Ga on As's site near the interface of HfO2 on GaAs(110), 7.3 Å into the GaAs from interface 1, the upper (110) face of GaAs against HfO2, at a site bonded to 4 Ga
functional: HISS
remark: one site in one model; one charge is only metastable; the same calculation in HSE06 missed its lab check
thermodynamic charge-state transition energy (+2/+1) from the valence band top of GaAs: -0.19 eV

H-containing As vacancy near the interface of Al2O3 on an Ga-terminated GaAs(001) surface, 1.7 Å inside GaAs from interface 1, the cation-terminated top GaAs (001) surface capped by Al2O3
functional: DFT-HSE06
remark: one site in one model; the passivant doesn't stay bonded at the defect; includes a wider rearrangement of the stack; its depth differs with its charge; this method missed its lab check
thermodynamic charge-state transition energy (+2/0) from the valence band top of GaAs: 0.35 eV